With r2SCAN+rVV10, we obtain for In1 S1 Te1 (P2_1, No. 4) a ΔEf of -0.43 eV/atom.

Calculations on stannite Cu2MgSnS4 with r2SCAN+rVV10 yield a r2SCAN-BTE κl ∥ a at room temperature of 6.66 W m-1 K-1, a lattice thermal cond. κ_latt ∥ b (T = 300 K, r2SCAN, Boltzmann eq.) of 6.66 W m-1 K-1, a c-axis lattice thermal conductivity at room temperature from the Boltzmann transport equation with r2SCAN of 5.84 W m-1 K-1, a r2SCAN BTE mean free path Λ50 at 50% thermal conductivity accumulation at room temperature of 122.5 nm, a lattice contribution to the thermal conductivity at room temperature (directional average, single isotope per element, r2SCAN + BTE) of 6.45 W m-1 K-1 and a relative weight of four-phonon processes in the scattering of heat-conducting phonons at room temperature (r2SCAN Boltzmann transport) of 17.9 %.